{"compound": "Cu2TiS2Te", "space_group": "Imm2", "method": "mBEEF", "remark": "doubtful: it includes the strain energy of another functional's geometry", "enthalpy of formation [eV/atom]": -0.59}
{"compound": "NiGaO3", "space_group": "P63/mmc", "method": "DFT-PBEsol", "enthalpy of formation [eV/atom]": -1.28}
{"compound": "tetragonal Tl5Ti4Sc", "space_group": "No. 123", "method": "optB88-vdW", "remark": "doubtful: it includes the strain energy of another functional's geometry", "enthalpy of formation [eV/atom]": 0.12}
{"compound": "triclinic AsSI", "space_group": "No. 2", "method": "DFT (LDA)", "remark": "doubtful: it includes the strain energy of another functional's geometry", "enthalpy of formation [eV/atom]": -0.37}
{"compound": "monoclinic CoAl7MoNb2", "space_group": "No. 8", "method": "vdW-DF2", "enthalpy of formation [eV/atom]": -0.30}
{"compound": "Sn3SiC6", "space_group": "R3m", "method": "BEEF-vdW", "enthalpy of formation [eV/atom]": 1.26}
{"compound": "TaRuCoCu", "space_group": "Pmmm", "method": "AM05", "enthalpy of formation [eV/atom]": -0.13}
{"compound": "monoclinic SnSi5", "space_group": "No. 13", "method": "DFT-PBEsol", "enthalpy of formation [eV/atom]": 0.08}
{"compound": "ZrSn2Se3S3", "space_group": "R3", "method": "PET-OMat-S (machine-learned potential)", "remark": "doubtful: it includes the strain energy of another functional's geometry", "enthalpy of formation [eV/atom]": -0.66}
{"compound": "orthorhombic Ag2BeGeSe4", "space_group": "No. 40", "method": "DFT-PBEsol", "enthalpy of formation [eV/atom]": -0.21}
{"compound": "monoclinic GaIn2P2As", "space_group": "No. 8", "method": "DFT-PBEsol", "enthalpy of formation [eV/atom]": -0.25}
{"compound": "tetragonal Ga3Ag4ZnSr2", "space_group": "No. 115", "method": "DFT-PBEsol", "enthalpy of formation [eV/atom]": -0.30}
{"compound": "Mo6Ru7", "space_group": "R-3m", "method": "DFT-PBEsol", "enthalpy of formation [eV/atom]": 0.15}
{"compound": "CoNi6Ga", "space_group": "P4/mmm", "method": "DFT-PBEsol", "enthalpy of formation [eV/atom]": -0.15}
{"compound": "Sr3In3Ge2TaO14", "space_group": "P321", "method": "hybrid DFT (HSE06)", "enthalpy of formation [eV/atom]": -2.29}
{"compound": "orthorhombic Mn2CrMgB4", "space_group": "No. 47", "method": "DFT-PBEsol", "enthalpy of formation [eV/atom]": -0.41}
{"compound": "monoclinic ZrSc4N", "space_group": "No. 15", "method": "MACE-MPA-0 (machine-learned potential)", "enthalpy of formation [eV/atom]": -0.59}
{"compound": "hexagonal Al3NiCoPdHf3", "space_group": "No. 174", "method": "DFT (LDA)", "remark": "doubtful: it includes the strain energy of another functional's geometry", "enthalpy of formation [eV/atom]": -0.71}
{"compound": "orthorhombic Sc2S2Se", "space_group": "No. 71", "method": "MS-PBEl", "enthalpy of formation [eV/atom]": -1.91}
{"compound": "orthorhombic SnZnP2", "space_group": "No. 39", "method": "DFT (r2SCAN)", "enthalpy of formation [eV/atom]": -0.24, "lab value": "SnZnP2 (I-42d): formation enthalpy -86.6 kJ/mol"}
{"compound": "rhombohedral Cr2CdGeO6", "space_group": "No. 146", "method": "DFT-PBEsol", "enthalpy of formation [eV/atom]": -1.68}
{"compound": "monoclinic C6H8Cl2N2Ni", "space_group": "No. 13", "method": "SOGGA", "remark": "doubtful: it includes the strain energy of another functional's geometry", "enthalpy of formation [eV/atom]": -0.24}
{"compound": "orthorhombic ZnMnF4", "space_group": "No. 30", "method": "DFT (r2SCAN)", "remark": "not the ground state", "enthalpy of formation [eV/atom]": -2.74}
{"compound": "rhombohedral Ga2CaAsPO7", "space_group": "No. 146", "method": "AM05", "remark": "doubtful: it includes the strain energy of another functional's geometry", "enthalpy of formation [eV/atom]": -1.82}